Simulation summary

As2CaNi2(100) surface (I4/mmm), 8.2 Å thick film by DFT-PBE => E_vac − EF 4.08 eV
In2SSe (R3m) by PBE+D3(BJ) => a-axis lattice constant 3.946 angstrom, lattice parameter c 24.41 angstrom, crystallographic density Dx 5.155 g/cm^3, mean nearest-neighbour (NN) spacing 2.592 angstrom, average spacing between adjacent layers 8.137 angstrom
Cd2MgS3 (Imm2) by PET-OMAD-S (machine-learned potential) => formation energy from the elements -0.90 eV/atom
rock-salt CaSe (Fm-3m), Bi substituting for Ca, 1 in 16 by DFT (LDA) (remark: doubtful) => net spin magnetic moment per cell 0.000 μ_B, maximum spin magnetic moment on a single atom 0.000 μ_B
AsGa4P2Sb (R3m), tellurium-for-arsenic substitution, 1 of 4 replaced by DFT-PBEsol (remark: doubtful) => lattice parameter c 39.52 angstrom
Mg2BeCd2Te5 (R3m), (11-20) surface, 4.5 Å film by r2SCAN+rVV10 (remark: doubtful: it includes the strain energy of another functional's geometry) => surface energy σ 0.32 J/m2
Ba3In2O6(101) surface (I4/mmm), 12.4 Å thick film by SevenNet-l3i5 (machine-learned potential) => surface energy σ 0.58 J/m2
HfN3Zr2(010) surface (Immm), 4.5 Å thick film by MACE-MPA-0 (machine-learned potential) => surface energy σ 1.36 J/m2
AgAsIP (Pmm2) by DFT (LDA) (remark: doubtful: it includes the strain energy of another functional's geometry) => formation energy from the elements 0.20 eV/atom
quartz-type GeO2(0001) surface, 5.8 Å thick film by hybrid DFT (HSE06) => electron affinity χ 5.90 eV
Sb2SiZn (P3m1), gallium-for-silicon substitution, Ga doping level: 25% by DFT-PBE => a-axis lattice constant 4.296 angstrom, lattice parameter c 7.175 angstrom, ⟨d⟩ from the doped site to its 4 NNs 2.711 angstrom, ΔV/V (per-atom volumes) 0.164 %
As4MgSi2Zn (I-4) by DFT (r2SCAN) => a-axis lattice constant 5.741 angstrom, lattice parameter c 10.89 angstrom
C3Mo2W (P-6m2), hafnium-for-tungsten substitution, 1 of 4 replaced by MACE-MPA-0 (machine-learned potential) => ΔE_sub -0.02 eV
Co2FeNi2, (100)-oriented film, around 11 Å in thickness, indices relative to the ordered structure's axes, outermost Co exchanged for Pt by DFT (r2SCAN) => net magnetization 1.43 Bohr magnetons per atom
YSc2InN4 (I-4m2), neutral N vacancy (next to 1 In, 3 Sc and 2 Y), 32-atom cell by DFT-PBEsol (remark: doubtful) => net spin magnetic moment per cell 0.109 μ_B, maximum spin magnetic moment on a single atom 0.006 μ_B
BeS2SeZn2(010) surface (Imm2), 5.6 Å thick film by revPBE+D3(BJ) (remark: doubtful: it includes the strain energy of another functional's geometry) => surface energy σ 0.86 J/m2
6R-S2Ta, neutral sulfur vacancy (site 1 of 4), 24-atom supercell by vdW-DF => density of states N(E) averaged over approximately EF ± 0.4 eV 0.513 states/eV per atom
YSc (P-6m2), (11-20) surface, 5.2 Å film by DFT-PBEsol => E_vac − EF 3.01 eV
CdO6Sn2Zn (R3) by DFT (r2SCAN) => formation energy from the elements -1.67 eV/atom
Ge2Si8Ta2W3 (Fmm2) by DFT (r2SCAN) => density of states N(E) averaged over approximately EF ± 0.4 eV 0.237 states/eV per atom
Sr2TiNbO6 (I4/m) by AM05 => formation energy from the elements -3.16 eV/atom
Ba2O9SrTi3 (P4mm) by DFT-PBE => calculated maximum bandgap in the neighbourhood of the Fermi energy 1.839 eV, calculated occupied-unoccupied gap 1.839 eV
WIrO4 (P21/c) by MACE-MPA-0 (machine-learned potential) (remark: without LO-TO splitting) => highest-frequency Γ mode without LO–TO splitting 580 cm-1
AlGa2P3(11-20) surface (P3m1), 5.8 Å thick film by DFT-PBEsol => surface energy σ 0.97 J/m2